We ran DFT-PBEsol on a neutral N interstitial in Be2Hf (P6/mmm) (36-atom cell) and found that its density of states within about 0.4 eV of the Fermi energy is 0.522 states/eV per atom.